Calculated properties

At the PBEsol ΔSCF on r2SCAN+rVV10 geometries level, a C atom (in C8H8O2Ru; bonded to O and Ru; one of 2 alike) of the adsorbed product of the step Ru(chd)(CO)3 → Ru(chd)(CO)2* + CO (chd = 1,3-cyclohexadiene) on α-cristobalite SiO2(101) with 4.9 single silanols per nm² (coverage 0.61 per nm²) (remark: its lab check passed, but had no case like this; the product may have lower forms) shows a C 1s core ionization energy (relative to the vacuum level of the surface with no adsorbate, calibrated using one experimental peak) of 292.06 eV.